Computed values

Q: What does LDA give for a bilayer of α-In2Se3-type Al2Se3 (fourfold side up) on α-In2Se3-type Al2Se3 (fourfold side down) sliding from AbBcA BaCcB to AbBcA CbAaC stacking (sites lettered from the bottom, anions in capitals) (remark: not checked against measurements; a change to the β form may be easier than sliding)?
A: The barrier height along the sliding path is 14.10 meV per unit cell and the area-normalised energy barrier to interlayer sliding is 1.182 meV Å⁻².